## MgCd2HgS4 in P3m1
DFT-PBEsol results
hole effective mass (harmonic mean over directions): 0.289 m_0
GH: 16.89 GPa
Hill Young's modulus EH: 46.31 GPa
elastic stiffness constant C11: 84.16 GPa
elastic stiffness constant C12: 51.67 GPa

## SnMgGe2O4 in I4mm
rVV10 results
remark: doubtful
hole effective mass (harmonic mean over directions): 1.918 m_0

## MgGe2I6 in C2/m
vdW-DF-C09 results
hole effective mass (harmonic mean over directions): 0.948 m_0

## SrGaInS4 in P4/nbm
DFT-r2SCAN results
hole effective mass (harmonic mean over directions): 0.955 m_0

## GaAlAsSb in Cc
DFT-r2SCAN results
hole effective mass (harmonic mean over directions): 0.178 m_0
highest zone-center phonon frequency of the computed cell: 346.4 cm^-1
Al2AsSb–Ga2AsSb mixing energy (I-42d endmembers as reference): 3.914 meV atom⁻¹

## Ba2SrW2O9 in R-3m
DFT (LDA) results
remark: doubtful
hole effective mass (harmonic mean over directions): 1.454 m_0

## Ca2NaKF2Br4 in Amm2
DFT-PBEsol results
remark: doubtful
hole effective mass (harmonic mean over directions): 1.649 m_0

## CdPb5Se3Te3 in P3m1
DFT-r2SCAN results
hole effective mass (harmonic mean over directions): 0.212 m_0

## Ag2SiTe3 in C2/c
AK13 results
remark: doubtful
hole effective mass (harmonic mean over directions): 0.660 m_0

## BaCuBSe3 in C2/m
DFT-PBEsol results
remark: doubtful
hole effective mass (harmonic mean over directions): 0.490 m_0

## Ge2NiF6 in P-3
r²SCAN+rVV10 results
remark: doubtful
hole effective mass (harmonic mean over directions): 3.195 m_0

## Rb6Cl2IBr3 in C2
DFT-r2SCAN results
remark: doubtful
hole effective mass (harmonic mean over directions): 2.301 m_0

## BiNa2IO6 in Fm-3m
DFT-r2SCAN results
remark: doubtful: two programs disagree under PBEsol
hole effective mass (harmonic mean over directions): 0.556 m_0

## GaAlIn2Te2Se2 in P1
MS0 results
hole effective mass (harmonic mean over directions): 0.472 m_0

## Mg4ZnS5 in R3m
DFT-PBEsol results
hole effective mass (harmonic mean over directions): 0.625 m_0

## BaSrI3Cl in R3m
DFT-PBEsol results
hole effective mass (harmonic mean over directions): 0.859 m_0
highest zone-center phonon frequency of the computed cell: 133.4 cm^-1

## MgSb2O6 in P-31m
DFT-PBEsol results
remark: doubtful
hole effective mass (harmonic mean over directions): 3.059 m_0

## Cs2H2SSe in Pm
rSCAN results
hole effective mass (harmonic mean over directions): 1.093 m_0

## Ga3PAsSb in Imm2
DFT-PBEsol results
remark: doubtful: the gap is so narrow that the bands may be inverted
hole effective mass (harmonic mean over directions): 0.066 m_0

## In2SrS2Se2 in Cccm
DFT-PBEsol results
hole effective mass (harmonic mean over directions): 0.779 m_0
GH: 19.64 GPa
Hill Young's modulus EH: 49.46 GPa
Poisson's ratio νH in the Hill approximation: 0.259
vL (polycrystal): 3.559 km s⁻¹

## ZnCdMgSe2S in P1
DFT-r2SCAN results
hole effective mass (harmonic mean over directions): 0.412 m_0
highest zone-center phonon frequency of the computed cell: 340.5 cm^-1
MgCdZnSe3–MgCdZnS3 mixing energy (Cm endmembers as reference): 0.202 meV atom⁻¹

## Zn2AcPAs3N in Cm
EV93 results
hole effective mass (harmonic mean over directions): 0.481 m_0

## InSc3LaN5 in Imm2
DFT-r2SCAN results
hole effective mass (harmonic mean over directions): 0.558 m_0

## SnAl4As2Se in I-42m
DFT-PBEsol results
hole effective mass (harmonic mean over directions): 0.348 m_0
GH: 30.94 GPa
Hill Young's modulus EH: 79.22 GPa
elastic stiffness constant C11: 87.61 GPa
elastic stiffness constant C12: 47.77 GPa
elastic stiffness constant C13: 45.38 GPa

## SrBaSbF in P4/nmm
DFT-r2SCAN results
hole effective mass (harmonic mean over directions): 0.816 m_0

## Pb7STe6 in R-3m
DFT-r2SCAN results
hole effective mass (harmonic mean over directions): 0.141 m_0

## SnCdRb2Cl6 in R-3
TASK results
hole effective mass (harmonic mean over directions): 0.809 m_0

## Zn3Hg4CdS8 in R3m
DFT-r2SCAN results
hole effective mass (harmonic mean over directions): 0.288 m_0

## Zn3Cd2Te5 in I-4m2
DFT-r2SCAN results
hole effective mass (harmonic mean over directions): 0.227 m_0

## ScNbO4 in C2/m
DFT-PBEsol results
remark: doubtful
hole effective mass (harmonic mean over directions): 5.742 m_0

## Al5P3Sb2 in R3m
MS0 results
hole effective mass (harmonic mean over directions): 0.281 m_0

## CaOCl in C2/m
rVV10 results
remark: doubtful
hole effective mass (harmonic mean over directions): 2.346 m_0